Computed values

With r2SCAN meta-GGA, we obtain for ScNi8P2 (space group #12) a nearest-neighbour Ni–P distance of 2.13 Å and a nearest-neighbour Sc–P distance of 2.81 Å.
Calculations on ZrRhP (space group #11) with r2SCAN meta-GGA yield a nearest-neighbour Rh–P distance of 2.41 Å and a nearest-neighbour Zr–P distance of 2.67 Å.
With r2SCAN meta-GGA, we obtain for Ca2Mg2NiAs3 (space group #194) a nearest-neighbour Ni–As distance of 2.43 Å, a nearest-neighbour Mg–As distance of 2.58 Å and a nearest-neighbour Ca–As distance of 3.04 Å.
Calculations on BaYPd2Ga2 (space group #164) with r2SCAN meta-GGA yield a nearest-neighbour Pd–Ga distance of 2.60 Å, a nearest-neighbour Y–Pd distance of 3.02 Å and a nearest-neighbour Ba–Ga distance of 3.56 Å.
Calculations on Tl4PbSe3 (space group #130) with r2SCAN+rVV10 yield a nearest-neighbour Pb–Se distance of 2.84 Å and a nearest-neighbour Tl–Se distance of 3.01 Å.
Calculations on RuV2Te6 (space group #15) with r2SCAN+rVV10 yield a nearest-neighbour Ru–Te distance of 2.65 Å and a nearest-neighbour V–Te distance of 2.65 Å.
Calculations on Ca2Pt2Ga3Ge (space group Cm) with r2SCAN meta-GGA yield a nearest-neighbour Pt–Ga distance of 2.59 Å, a nearest-neighbour Pt–Ge distance of 2.60 Å and a nearest-neighbour Ca–Pt distance of 2.92 Å.
Calculations on Tl3Bi2ScTe6 (space group #12) with r2SCAN+rVV10 yield a nearest-neighbour Sc–Te distance of 2.97 Å, a nearest-neighbour Bi–Te distance of 3.13 Å and a nearest-neighbour Tl–Te distance of 3.36 Å.
With r2SCAN meta-GGA, we obtain for K2BaPu2O7 (space group #139) a nearest-neighbour Pu–O distance of 1.95 Å, a nearest-neighbour K–O distance of 2.65 Å and a nearest-neighbour Ba–O distance of 2.94 Å.
With r2SCAN meta-GGA, we obtain for KEuCuH4 (space group #11) a nearest-neighbour Cu–H distance of 1.60 Å, a nearest-neighbour Eu–H distance of 2.47 Å and a nearest-neighbour K–H distance of 2.81 Å.
Calculations on Ti3PtC (space group R-3c) with r2SCAN meta-GGA yield a nearest-neighbour Ti–C distance of 2.11 Å and a nearest-neighbour Ti–Pt distance of 2.54 Å.
With r2SCAN meta-GGA, we obtain for Li2PbSiS4 (space group I-42m) a nearest-neighbour Si–S distance of 2.13 Å, a nearest-neighbour Li–S distance of 2.46 Å and a nearest-neighbour Pb–S distance of 3.08 Å.
With r2SCAN meta-GGA, we obtain for ZrCoIn (space group #189) a nearest-neighbour Co–In distance of 2.60 Å and a nearest-neighbour Zr–Co distance of 2.82 Å.
With r2SCAN meta-GGA, we obtain for CuMgF4 (space group #140) a nearest-neighbour Cu–F distance of 1.90 Å and a nearest-neighbour Mg–F distance of 2.15 Å.
With r2SCAN+rVV10, we obtain for NbIBr3 (space group Immm) a nearest-neighbour Nb–Br distance of 2.47 Å and a nearest-neighbour Nb–I distance of 2.91 Å.
Calculations on Ba3Al(BO3)3 (space group #148) with r2SCAN meta-GGA yield a nearest-neighbour B–O distance of 1.38 Å, a nearest-neighbour Al–O distance of 1.91 Å and a nearest-neighbour Ba–O distance of 2.72 Å.
Calculations on BaSnP2 (space group #15) with r2SCAN+rVV10 yield a nearest-neighbour Sn–P distance of 2.50 Å and a nearest-neighbour Ba–P distance of 3.15 Å.
Calculations on AuBiSb (space group #198) with r2SCAN+rVV10 yield a nearest-neighbour Au–Sb distance of 2.77 Å and a nearest-neighbour Au–Bi distance of 2.88 Å.
Calculations on SrNi3Ge2 (space group #194) with r2SCAN meta-GGA yield a nearest-neighbour Ni–Ge distance of 2.34 Å, a distance between nearest nickel atoms of 2.53 Å and a nearest-neighbour Sr–Ge distance of 3.20 Å.
Calculations on Ga6Al5 (space group #12) with r2SCAN meta-GGA yield a nearest-neighbour Ga–Al distance of 2.69 Å.
With r2SCAN meta-GGA, we obtain for HfCoRu2B (space group #123) a nearest-neighbour Co–B distance of 1.92 Å, a nearest-neighbour Ru–B distance of 2.06 Å and a nearest-neighbour Hf–Ru distance of 2.82 Å.
Calculations on GaUBr5 (space group #15) with r2SCAN+U yield a nearest-neighbour U–Br distance of 2.72 Å and a nearest-neighbour Ga–Br distance of 2.91 Å.
Calculations on SrCdCo2F8 (space group #65) with r2SCAN+U yield a nearest-neighbour Co–F distance of 1.99 Å, a nearest-neighbour Cd–F distance of 2.22 Å and a nearest-neighbour Sr–F distance of 2.36 Å.
Calculations on LaSc4In5 (space group P4/mmm) with r2SCAN meta-GGA yield a nearest-neighbour Sc–In distance of 3.08 Å and a nearest-neighbour La–In distance of 3.41 Å.